DFT results

At the rev-vdW-DF2 level, RuO(chd) adsorbed on Ru(10-15) (chd: 1,3-cyclohexadiene) shows a minimum Ru(ads)-Ru(surf) bond distance of 2.48 angstrom, a shortest C–Ru bond length between adsorbate and surface of 2.12 angstrom, a shortest H–Ru bond length between adsorbate and surface of 1.95 angstrom, a shortest O–Ru bond length between adsorbate and surface of 2.05 angstrom, a longest intra-adsorbate Ru-C bond length of 2.39 angstrom and a largest C-C bond length inside the adsorbate of 1.53 angstrom.